First-principles data

According to DFT (PBE), Co2Ni2HfZrSi4 [C222] (remark: doubtful: it includes the strain energy of another functional's geometry) has an energy of mixing ΔE_mix (reference states: Co4HfZrSi4 and Ni4HfZrSi4, both in space group Cmmm) of 21.49 meV/atom.